Pd4Au3 (1 1 0) [Immm] (slab thickness = 11.4 Å) was studied in r2SCAN+D3(BJ)-ATM (remark: doubtful: it includes the strain energy of another functional's geometry), where its γ_surf equals 1.5 J/m^2. Pt3Zn2 (10-11) [R-3m] (slab thickness = 7.3 Å) was studied in BEEF-vdW (remark: doubtful: it includes the strain energy of another functional's geometry), where its γ_surf equals 1.5 J/m^2. Within r²SCAN, In2GaAl2As5 (1 0 0) [C2] (slab thickness = 18.5 Å) is found to have a γ_surf of 1.0 J/m^2. Within HSE12+SOC, the (100) surface of ScZr2In3 [Cmmm] (6.6 Å film) (remark: doubtful: it includes the strain energy of another functional's geometry) is found to have a γ_surf of 1.3 J/m^2. AgTeSe4 (0 1 0) [P2/c] (slab thickness = 7.9 Å) was studied in HSE (remark: doubtful: it includes the strain energy of another functional's geometry), where its γ_surf equals 0.4 J/m^2. Within EAM (force field), Fe2Pd8Al (0 0 1) [C2/m] (slab thickness = 11.6 Å) is found to have a γ_surf of 1.9 J/m^2. NbCuSn (0 1 0) [Pnma] (slab thickness = 3.9 Å) was studied in r²SCAN, where its γ_surf equals 1.5 J/m^2. ReB2-type tungsten diboride (10-10) (slab thickness = 10.1 Å) was studied in GGA-PBEsol, where its γ_surf equals 3.5 J/m^2. Within PET-OMAD-S (machine-learned potential), ordered Hf1.5Zr0.5Rh (1 1 0) [P4/mmm] (slab thickness = 9.2 Å) is found to have a γ_surf of 1.6 J/m^2. Within HISS+SOC, LaInO (1 0 0) [P4/nmm] (slab thickness = 4.0 Å) (remark: doubtful: it includes the strain energy of another functional's geometry) is found to have a γ_surf of 0.8 J/m^2. ScNi8P2 (0 0 1) [C2/m] (slab thickness = 20.2 Å) was studied in r2SCAN+rVV10, where its γ_surf equals 2.4 J/m^2. Within DFT-LDA, BaAu3Si (11-20) [R3m] (slab thickness = 16.9 Å) (remark: doubtful: it includes the strain energy of another functional's geometry) is found to have a γ_surf of 1.3 J/m^2.